Computed values

According to r2SCAN meta-GGA, cubic HfAuZn₂ [F4̄3m] has an interband ε2 (0.5 eV) of 0.11, an interband ε2 (0.75 eV) of 2.1, an interband ε2 (1 eV) of 17, an interband ε2 (1.25 eV) of 22, an interband ε2 (1.5 eV) of 28 and an interband ε2 (2 eV) of 16.
At the r2SCAN meta-GGA level, tetragonal Ag₁₂Zn₃Al [P4/mmm] shows an interband ε2 (3 eV) of 3.7 and an interband ε2 (5 eV) of 3.7.
At the r2SCAN meta-GGA level, orthorhombic BaPd₃Sb [Imma] shows an interband ε2 (0.5 eV) of 40, an interband ε2 (0.75 eV) of 27, an interband ε2 (1 eV) of 17, an interband ε2 (1.25 eV) of 14, an interband ε2 (1.5 eV) of 21 and an interband ε2 (2 eV) of 16.
At the r2SCAN meta-GGA level, Pt2MnIn [I4/mmm] shows an interband ε2 (3 eV) of 14 and an interband ε2 (5 eV) of 7.8.